Au3Cu2 (space group #166); DFT-r2SCAN; density of states within about 0.2 eV of the Fermi energy 0.289 states/eV per atom; modulus of rigidity (Hill average) 22.52 GPa; Hill Young's modulus E_H 64.34 GPa; elastic constant C11 199.0 GPa; elastic constant C12 144.7 GPa; elastic constant C13 123.4 GPa